DFT-PBEsol predicts that Co_6/θ-TaN(0001)-Ta (clean surface, Ta-terminated) (most stable 3D or vertical isomer) has a smallest Co-Co separation within the cluster of 2.18 Å, a shortest distance to a surface Ta atom of 2.40 Å, a cluster net charge from Bader analysis of -2.10 e, a cluster net spin magnetic moment from Hirshfeld analysis of 7.5 μ_B and an E$_{adh}$ (vs. isolated cluster at its as-adsorbed geometry, positive if bound) of 16.63 eV.
r2SCAN+rVV10 gives a supported Co_5 cluster on 1L HfS$_{2}$ (1T polytype) (most favorable lying-down configuration) (remark: the flat form isn't level) a smallest Co-Co separation within the cluster of 2.31 Å, a shortest distance to a surface S atom of 2.15 Å, a cluster net charge from Bader analysis of 1.08 e, a cluster net spin magnetic moment from Hirshfeld analysis of 5.9 μ_B and an E$_{adh}$ (vs. isolated cluster at its as-adsorbed geometry, positive if bound) of 9.52 eV.
r2SCAN+rVV10 gives a 2-atom Co cluster on bare NiSi(010), in the setting Pnma, whose b is the shortest axis (lowest energy found, reactions with the surface allowed) (remark: may include a change of the surface itself; it reacts with the surface, and a lower structure may well be missing; the thin slab distorts; the surface is metastable, as it has a lower form) a smallest Co-Co separation within the cluster of 2.87 Å, a shortest distance to a surface Si atom of 2.21 Å, a cluster net charge from Bader analysis of -0.34 e, a cluster net spin magnetic moment from Hirshfeld analysis of 2.6 μ_B and an E$_{adh}$ (vs. isolated cluster at its as-adsorbed geometry, positive if bound) of 8.73 eV.
r2SCAN+rVV10 predicts that Co3/Pt(111) (most favorable lying-down configuration) (remark: includes a change of the slab's own moment) has a smallest Co-Co separation within the cluster of 2.50 Å, a shortest distance to a surface Pt atom of 2.46 Å, a cluster net charge from Bader analysis of 1.36 e, a cluster net spin magnetic moment from Hirshfeld analysis of 6.9 μ_B and an E$_{adh}$ (vs. isolated cluster at its as-adsorbed geometry, positive if bound) of 8.91 eV.
r2SCAN+rVV10 predicts that a supported Co_5 cluster on 1L PtSe$_{2}$ (1T polytype) (most favorable lying-down configuration) (remark: the flat form isn't level) has a smallest Co-Co separation within the cluster of 2.32 Å, a shortest distance to a surface Se atom of 2.31 Å, a cluster net charge from Bader analysis of 1.54 e, a cluster net spin magnetic moment from Hirshfeld analysis of 10.0 μ_B and an E$_{adh}$ (vs. isolated cluster at its as-adsorbed geometry, positive if bound) of 5.20 eV.
DFT-PBEsol predicts that Co4/Rh(111) (most stable 3D or vertical isomer) has a smallest Co-Co separation within the cluster of 2.25 Å, a shortest distance to a surface Rh atom of 2.42 Å, a cluster net charge from Bader analysis of 0.69 e, a cluster net spin magnetic moment from Hirshfeld analysis of 8.1 μ_B and an E$_{adh}$ (vs. isolated cluster at its as-adsorbed geometry, positive if bound) of 9.23 eV.
r2SCAN+rVV10 gives Co_3 on TiN(111) whose next N layer is fully replaced by O (most stable 3D or vertical isomer) (remark: an idealized termination) a smallest Co-Co separation within the cluster of 2.28 Å, a shortest distance to a surface O atom of 2.03 Å, a cluster net charge from Bader analysis of 1.54 e, a cluster net spin magnetic moment from Hirshfeld analysis of 6.8 μ_B and an E$_{adh}$ (vs. isolated cluster at its as-adsorbed geometry, positive if bound) of 4.15 eV.
r2SCAN+rVV10 gives a 3-atom Co cluster on bare β-Si3N4(0001) (lowest flat-lying form) (remark: the surface is metastable, as it has a lower form) a smallest Co-Co separation within the cluster of 2.27 Å, a shortest distance to a surface N atom of 1.83 Å, a cluster net charge from Bader analysis of 1.18 e, a cluster net spin magnetic moment from Hirshfeld analysis of 6.8 μ_B and an E$_{adh}$ (vs. isolated cluster at its as-adsorbed geometry, positive if bound) of 9.26 eV.
r2SCAN+rVV10 gives Co5/Ir(111) (most favorable lying-down configuration) a smallest Co-Co separation within the cluster of 2.50 Å, a shortest distance to a surface Ir atom of 2.45 Å, a cluster net charge from Bader analysis of 1.47 e, a cluster net spin magnetic moment from Hirshfeld analysis of 11.1 μ_B and an E$_{adh}$ (vs. isolated cluster at its as-adsorbed geometry, positive if bound) of 12.87 eV.
r2SCAN+rVV10 gives Co3/Al(111) (most favorable lying-down configuration) a smallest Co-Co separation within the cluster of 2.31 Å, a shortest distance to a surface Al atom of 2.36 Å, a cluster net spin magnetic moment from Hirshfeld analysis of 4.8 μ_B and an E$_{adh}$ (vs. isolated cluster at its as-adsorbed geometry, positive if bound) of 6.86 eV.
r2SCAN+rVV10 gives a 4-atom cobalt nucleus on clean WC(0001) (W-terminated) (most stable 3D or vertical isomer) a smallest Co-Co separation within the cluster of 2.34 Å, a shortest distance to a surface W atom of 2.45 Å, a cluster net charge from Bader analysis of -0.60 e, a cluster net spin magnetic moment from Hirshfeld analysis of 7.3 μ_B and an E$_{adh}$ (vs. isolated cluster at its as-adsorbed geometry, positive if bound) of 9.87 eV.
r2SCAN+rVV10 predicts that a 6-atom Co cluster on bare ZrN(100) (lowest flat-lying form) (remark: the flat form isn't level) has a smallest Co-Co separation within the cluster of 2.25 Å, a shortest distance to a surface N atom of 1.87 Å, a cluster net charge from Bader analysis of -1.24 e, a cluster net spin magnetic moment from Hirshfeld analysis of 10.3 μ_B and an E$_{adh}$ (vs. isolated cluster at its as-adsorbed geometry, positive if bound) of 10.60 eV.
r2SCAN+rVV10 predicts that the TiC(100)-supported Co_5 cluster (bare support) (most stable 3D or vertical isomer) has a smallest Co-Co separation within the cluster of 2.27 Å, a shortest distance to a surface C atom of 1.85 Å, a cluster net charge from Bader analysis of 0.36 e, a cluster net spin magnetic moment from Hirshfeld analysis of 8.2 μ_B and an E$_{adh}$ (vs. isolated cluster at its as-adsorbed geometry, positive if bound) of 8.82 eV.